DFT (r2SCAN) gives Cu (fcc) sigma-3 (112)[11̄0] symmetric tilt grain boundary containing Ta (solute on the Cu site 2.5 Å away from the interface plane, boundary area of 0.63 nm² per solute atom) (remark: this method missed its lab check) a segregation energy from a substitutional site in bulk Cu (negative if bound) of 0.01 eV.